Simulation summary

PET-OMat-S (machine-learned potential) run on Cu6InSb [P-6m2] finished: volume = 14.6 Å³ per atom
DFT-PBEsol run on Pd4S3O [I-42m] finished: density of states within about 0.4 eV of the Fermi level = 0.292 states/eV per atom, shear modulus (Hill average) = 21.59 GPa, Young's modulus (Hill average) = 61.20 GPa, highest zone-centre vibration of the computed cell = 449.3 cm⁻¹, energy of mixing from PdO and PdS in the P42/mmc structure = 30.57 meV/atom, Poisson's ratio (Hill average) = 0.418
DFT-r2SCAN run on InAl3P2SbAs [Amm2], at 3 GPa finished: lowest optical phonon at the zone centre (negative if imaginary) = 29.06 cm⁻¹
DFT (LDA) run on CsCl-type FeSi, ε_biax = -1% in the (110) plane finished: mean Fermi velocity = 1.784 10⁵ m/s, energy relative to the unstrained cell = 3.022 meV/atom, mean in-plane stress, positive in tension = -4.840 GPa
PBEsol+DMFT run on MoGeO2 [R-3m] finished: calculated band gap = 0.00 eV
DFT-r2SCAN run on ZrTiAg [I4mm] finished: volume = 19.1 Å³ per atom
DFT-HSE06 run on TaW3Nb2 [Cmm2], lattice parameters set to TaW3Mo2 values finished: density of states within about 0.2 eV of the Fermi level = 0.594 states/eV per atom
DFT-PBEsol run on RhPtZnCd [Pmmm] finished: formation energy = -0.28 eV per atom
Stillinger-Weber (force field) run on Cd5ZnSe3STe2 [Cm] finished: transverse speed of sound in a polycrystal = 2.259 km/s, elastic Debye temperature = 245.7 K
MACE-MPA-0 (machine-learned potential) run on Ga2STe2 [I4_1md] finished: formation energy = -0.39 eV per atom
DFT-PBEsol run on Ti3Zn2Ga [P4/mmm], +1.5% (001) biaxial strain, out-of-plane dimension fixed finished: density of states within about 0.2 eV of the Fermi level = 0.973 states/eV per atom, energy relative to the unstrained cell = 5.503 meV/atom, mean in-plane stress, positive in tension = 3.701 GPa
DFT-HSE06 run on TlLiZn3O4 [Cm] finished: calculated smallest direct gap = 2.976 eV
vdW-DF-C09 run on Mg2LaYSc2Pt4 [C222] (remark: doubtful: it includes the strain energy of another functional's geometry) finished: formation energy = -0.93 eV per atom
DFT-r2SCAN run on Co2NiAl [P4/mmm], at 3 GPa finished: volume = 11.1 Å³ per atom
BEEF-vdW run on Zr2TaSe4Te2 [C2/m] finished: formation energy = -0.96 eV per atom
r2SCAN+rVV10 run on ordered In0.5Al0.5P0.75Sb0.25 [R3m] finished: electron effective mass = 0.12 electron masses
mBEEF run on ordered InTe0.5Se0.5 [R3m] finished: hole mass (harmonic mean over directions) = 0.193 m_e
HISS run on MgY2ScN [P4/mmm] (remark: without LO-TO splitting) finished: highest zone-center phonon = 425 cm⁻¹
DFT-HSE06 run on Na3La3S3Te2Se [Cm] (remark: doubtful) finished: electron effective mass = 0.56 electron masses
DFT-r2SCAN run on ScAgGa [P-6m2] finished: resistivity times mean free path, ρλ (in the basal plane) = 16.39 10⁻¹⁶ Ω m², resistivity times mean free path, ρλ (along c) = 6.368 10⁻¹⁶ Ω m²
DFT (LDA) run on SrSnTe2 [Cm] finished: volume = 33.2 Å³ per atom
r2SCAN-L run on KBaSb [F-43m] (remark: doubtful) finished: hole mass (harmonic mean over directions) = 1.248 m_e
DFT-HSE06 run on Hf2InN [P63/mmc], +2% biaxial strain in the (11-20) plane finished: calculated band gap = 0.00 eV
PET-OMat-S (machine-learned potential) run on BaAu [R-3m], lattice parameters set to BaIr values (remark: without LO-TO splitting) finished: highest zone-center phonon = 138 cm⁻¹
PET-OMAD-S (machine-learned potential) run on GaTaO4 [C2/m] finished: shear modulus (Hill average) = 64.05 GPa, Young's modulus (Hill average) = 172.1 GPa, Poisson's ratio (Hill average) = 0.343, longitudinal speed of sound in a polycrystal = 6.203 km/s, transverse speed of sound in a polycrystal = 3.030 km/s, elastic Debye temperature = 436.8 K
PET-OMAD-S (machine-learned potential) run on Ba2GaTaO6 [Fm-3m] finished: shear modulus (Hill average) = 83.94 GPa, Young's modulus (Hill average) = 214.5 GPa, elastic constant C11 = 239.9 GPa, elastic constant C12 = 121.0 GPa, elastic constant C44 = 105.8 GPa, Poisson's ratio (Hill average) = 0.278
AM05 run on Ba2Zn4AlGaGe2 [Amm2] finished: calculated band gap = 0.00 eV
TM run on PdIn [Pm-3m] finished: density of states within about 0.2 eV of the Fermi level = 0.324 states/eV per atom, mean Fermi velocity = 10.57 10⁵ m/s
GFN1-xTB (tight binding) run on HfSi3C4 [Amm2] finished: shear modulus (Hill average) = 75.44 GPa, Young's modulus (Hill average) = 196.8 GPa, Poisson's ratio (Hill average) = 0.304, longitudinal speed of sound in a polycrystal = 7.193 km/s, transverse speed of sound in a polycrystal = 3.817 km/s
PET-OMat-S (machine-learned potential) run on NbW4RuC6 [P-6m2] finished: shear modulus (Hill average) = 205.0 GPa, Young's modulus (Hill average) = 512.6 GPa, elastic constant C11 = 600.6 GPa, elastic constant C12 = 198.0 GPa, elastic constant C13 = 167.2 GPa, elastic constant C33 = 834.4 GPa
AM05 run on ordered MgZn0.5Cd0.5PtO4 [Imm2] finished: hole mass (harmonic mean over directions) = 1.797 m_e
r2SCANh run on FrCs3At4 [Im-3m] finished: calculated band gap = 3.91 eV